Simulation summary

Formula  Space group  Case  Functional  Result
Cu2CdSiS2Se2  Fmm2  -  PBEsol+D3  bulk modulus 83 GPa
TaNbCuAl3  R3m  uniaxial strain ∥ [1-100]: -1%  HISS  computed band gap 0.00 eV
CaSb2S4  R-3m  -  r²SCAN+D3(BJ)  mean electron mass 0.31 m_e
LaScRu  P4/nmm  -  HSE12  computed band gap 0.00 eV